We ran hybrid DFT (HSE06) on LiMnBi (P4/nmm) and found that its theoretical energy band gap is 0.88 eV.

When Ni3Ta (I4/mmm, #139) (spin polarization neglected) is calculated with DFT (r2SCAN), the calculated density is 12.33 g cm⁻³, the cohesive energy E_c is 5.80 eV atom⁻¹ and the density of states at the Fermi level is 0.29 per eV per atom.

We ran hybrid DFT (HSE06) on AlLiS2 (I-42d, #122) and found that its theoretical smallest valence-to-conduction band separation at the same k-point is 4.60 eV, its calculated density is 2.05 g cm⁻³ and its decomposition energy (negative if stable) is -82 meV per atom.

When Nb3AlO6 (C2/m, #12) is calculated with DFT (r2SCAN), the net magnetization is 0.00 μB/atom.